Simulation summary

amorphous Si₃N₄ with 4.3×10¹⁴ cm⁻² NH₂ and 4.3×10¹⁴ cm⁻² NH, MoO2Cl2 adsorbed on a full inhibitor layer of CF3COOH (bound by CF3COOH + NH2* → C2O2F3* + NH3; 3.4 per nm²), less one molecule per cell,, surface cell area 1.16 nm², p = 10 Pa | transition-state theory on r2SCAN+rVV10 (remark: not checked against measurements; one patch of a glass that a learned potential made; the slab has a lower form; with estimated vibrations) | log10(θ) at adsorption-desorption equilibrium for the intact molecule, 400 °C, reactions ignored -6.4
amorphous SiO₂ with 4.1×10¹⁴ OH/cm², bis(ethylcyclopentadienyl)ruthenium adsorbed on a full inhibitor layer of HCOOH (bound by HCOOH + OH* → CHO2* + H2O; 4.1 per nm²), less one molecule per cell,, surface cell area 1.45 nm², p = 10 Pa | transition-state theory on r2SCAN+rVV10 (remark: not checked against measurements; one patch of a glass that a learned potential made; the slab has a lower form; with estimated vibrations) | log10(θ) at adsorption-desorption equilibrium for the intact molecule, 250 °C, reactions ignored -6.8
bare W(110), tetrakis(dimethylamido)hafnium adsorbed on a full inhibitor layer of methanethiol (bound by MeSH → CH3S* + ½ H2; 8.1 per nm²), less one molecule per cell,, 1.48 nm² cell, gas at 10 Pa | transition-state theory on optB88-vdW//r2SCAN+rVV10 (remark: not checked against measurements; the reference layer relaxed to a lower form; with estimated vibrations) | log10(θ) at adsorption-desorption equilibrium for the intact molecule, 250 °C, reactions ignored -6.7
clean ruthenium (0001) surface, H2O adsorbed on a full inhibitor layer of butanethiol (bound by BuSH → C4H9S* + ½ H2; 5.7 per nm²), surface cell area 1.57 nm², p = 10 Pa | transition-state theory on r2SCAN+rVV10 (remark: this method missed its lab check on layers' densities and losses) | log10(θ) at adsorption-desorption equilibrium for the intact molecule, 250 °C, reactions ignored -9.6
clean molybdenum (110) surface, trimethylindium adsorbed on a full inhibitor layer of (dimethylamino)trimethylsilane (bound by SiMe3(NMe2) → SiC5H14N* + ½ H2; 2.0 per nm²), less one molecule per cell,, surface cell area 1.54 nm², p = 10 Pa | transition-state theory on r2SCAN+rVV10 (remark: not checked against measurements; with estimated vibrations) | log10(θ) at adsorption-desorption equilibrium for the intact molecule, 250 °C, reactions ignored -6.2
bare amorphous Al₂O₃ substrate, RuO4 adsorbed, surface cell area 1.11 nm², p = 10 Pa | transition-state theory on HSE06-D3(BJ)//r2SCAN+rVV10 (remark: not checked against measurements; one patch of a glass that a learned potential made) | log10(θ) at adsorption-desorption equilibrium for the intact molecule, 250 °C, reactions ignored -0.7